Computed values

MS-PBEl gives Ti8Si5C [I-4] an electronic density of states near the Fermi level (within about 0.4 eV) of 0.630 states/eV per atom.
GGA-PBEsol predicts that TiNi6P4 [P-6m2] has an electronic density of states near the Fermi level (within about 0.4 eV) of 0.650 states/eV per atom, a Hill-averaged shear modulus G_H of 48.68 GPa, a Hill Young's modulus E_H of 135.6 GPa, an elastic stiffness constant C11 of 274.8 GPa, an elastic stiffness constant C12 of 186.9 GPa and an elastic stiffness constant C13 of 175.4 GPa.
HSE12 gives palladium monotelluride [Cmcm] an electronic density of states near the Fermi level (within about 0.4 eV) of 0.382 states/eV per atom.
HSEsol gives TaNb2Au6Ga3 [Cmmm] an electronic density of states near the Fermi level (within about 0.4 eV) of 0.383 states/eV per atom.
r²SCAN predicts that Cd3In2GaBi3S3 [Cm] (constrained to the Cd3In2GaSb3S3 lattice) has an electronic density of states near the Fermi level (within about 0.4 eV) of 0.061 states/eV per atom.
r2SCAN-L predicts that WHf3S8 [P-6m2] has an electronic density of states near the Fermi level (within about 0.4 eV) of 0.241 states/eV per atom.
DFT-LDA gives MnAl4 [Im-3m] an electronic density of states near the Fermi level (within about 0.4 eV) of 0.639 states/eV per atom and a largest on-site spin moment of 0.736 μ_B.
TM gives Zr6Cr3Ir2Pd [Cmmm] an electronic density of states near the Fermi level (within about 0.4 eV) of 0.737 states/eV per atom, a spin polarisation in the vicinity of the Fermi level of -45.22 % and a largest on-site spin moment of 1.638 μ_B.
r²SCAN predicts that Sr3FeO [Pm-3m] has an electronic density of states near the Fermi level (within about 0.4 eV) of 1.273 states/eV per atom, a spin polarisation in the vicinity of the Fermi level of -58.12 % and a largest on-site spin moment of 3.223 μ_B.
rVV10 predicts that Re3SnS6Se2 [P3m1] has an electronic density of states near the Fermi level (within about 0.4 eV) of 0.624 states/eV per atom, a Hill-averaged shear modulus G_H of 13.61 GPa, a Hill Young's modulus E_H of 37.49 GPa, an elastic stiffness constant C11 of 118.1 GPa, an elastic stiffness constant C12 of 99.31 GPa and an elastic stiffness constant C13 of 11.42 GPa.
HSE12 predicts that TaSTe [F-43m] has an electronic density of states near the Fermi level (within about 0.4 eV) of 0.491 states/eV per atom.
r2SCAN+SOC gives MgCd5Pt4Au2 [I4/mmm] an electronic density of states near the Fermi level (within about 0.4 eV) of 0.273 states/eV per atom and a formation energy referenced to the P4/mmm phases of Mg3Pt2Au and Cd3Pt2Au of -4.495 meV per atom.
HSE gives PdCuP2 [P-3m1] an electronic density of states near the Fermi level (within about 0.4 eV) of 0.304 states/eV per atom.
AM05 predicts that La8AgAuAl2 [I4/mmm] (+3% shear strain between [100] and [001]) has an electronic density of states near the Fermi level (within about 0.4 eV) of 1.078 states/eV per atom.
GGA-PBEsol predicts that Co3Ga [I4/mmm] has an electronic density of states near the Fermi level (within about 0.4 eV) of 1.200 states/eV per atom, a spin polarisation in the vicinity of the Fermi level of -63.88 %, a highest Γ-point phonon frequency of the simulation cell of 289.2 cm^-1 and a largest on-site spin moment of 1.705 μ_B.
r²SCAN gives germanium diphosphide [Pa-3] an electronic density of states near the Fermi level (within about 0.4 eV) of 0.235 states/eV per atom.
r2SCAN+D3(BJ) predicts that Ta6TeS3 [Amm2] has an electronic density of states near the Fermi level (within about 0.4 eV) of 0.531 states/eV per atom and a highest Γ-point phonon frequency of the simulation cell of 310.9 cm^-1.
HSE03 predicts that ScTi2Nb3Mo3Ga3 [Cmm2] has an electronic density of states near the Fermi level (within about 0.4 eV) of 0.438 states/eV per atom and a formation energy referenced to the P4mm phases of TiNbMoGa and ScNbMoGa of 8.636 meV per atom.
GGA-PBEsol gives Ti2NbIn [Cmmm] an electronic density of states near the Fermi level (within about 0.4 eV) of 1.069 states/eV per atom.
r²SCAN gives Zr2AlN [C2/m] an electronic density of states near the Fermi level (within about 0.4 eV) of 0.355 states/eV per atom and a highest Γ-point phonon frequency of the simulation cell of 513.1 cm^-1.
r²SCAN gives Ti2GeSi3 [P4/mmm] (on the lattice of W2GeSi3) an electronic density of states near the Fermi level (within about 0.4 eV) of 0.778 states/eV per atom.
r2SCAN+SOC predicts that Hf3ZrS2 [P-3m1] has an electronic density of states near the Fermi level (within about 0.4 eV) of 0.300 states/eV per atom.
PBEsol+SOC gives Co6CuRuAl4 [I4mm] an electronic density of states near the Fermi level (within about 0.4 eV) of 0.982 states/eV per atom, a largest on-site spin moment of 1.294 μ_B and a magnitude of the largest atomic orbital magnetic moment of 0.045 μ_B.
LDA (VWN) predicts that Pd6CuAu2Zn3 [Cmmm] (at 5 GPa) has an electronic density of states near the Fermi level (within about 0.4 eV) of 0.290 states/eV per atom.